Task: estimate the PBEsol+DMFT result for the (010) surface of TaVWSi6 [Fmm2] (4.0 Å film).
Answer: theoretical electronic band gap 0.00 eV

Q: What does DFT-r2SCAN give for a neutral Te vacancy (site 1 of 4) in Ge3STe2 [P1] (48-atom cell, from the pure elements) (remark: doubtful: it includes the strain energy of another functional's geometry)?
A: The energy of formation is 0.63 eV.

Task: estimate the DFT-r2SCAN result for a neutral Pt vacancy (site 3 of 3) in Pt5Ag3 [Cmmm] (32-atom cell).
Answer: DOS near E_F (about ±0.4 eV) 0.760 states/eV per atom

Task: estimate the DFT-PBEsol result for the (100) surface of NbWMo2 [Immm] (6.3 Å film).
Answer: DOS near E_F (about ±0.2 eV) 1.056 states/eV per atom

Task: estimate the DFT-r2SCAN result for a (010) film of La3Au2As4 (about 8 Å thick (on the ordered crystal's own axes), with P for the outermost As).
Answer: DOS near E_F (about ±0.2 eV) 0.243 states/eV per atom

Q: What does optB86b-vdW give for Y3PdAg2 [P4/mmm] (remark: doubtful: it includes the strain energy of another functional's geometry)?
A: The E_f is -0.54 eV atom⁻¹.

Q: What does HSE06+D3 give for a sheet of Sn2GeS2Se4 [C2/m] (N = 2 layers)?
A: The energy of cleavage is 0.23 J/m².

Q: What does HISS give for CaHgO2 [P63/mmc]?
A: The conduction-band effective mass is 0.77 m_0.

Q: What does DFT-PBEsol give for the (10-10) surface of Ba2YS3 [P-3m1] (14.4 Å film)?
A: The theoretical electronic band gap is 0.00 eV.

Task: estimate the DFT-PBEsol result for Nb2Co3Ag [Ama2].
Answer: DOS near E_F (about ±0.4 eV) 1.250 states/eV per atom, Hill shear modulus 66.65 GPa, E_VRH 180.2 GPa, Poisson's ratio (Voigt–Reuss–Hill average) 0.352, v_L (polycrystal) 5.515 km s⁻¹ and transverse wave speed c_T in a polycrystalline solid 2.637 km s⁻¹

Task: estimate the DFT-HSE06 result for CaPtP [P63/mmc].
Answer: theoretical electronic band gap 0.00 eV

Q: What does DFT-r2SCAN give for the (10-11) surface plane of Au2AgSn4 [R-3m] (11.6 Å slab)?
A: The work function Φ is 4.27 eV.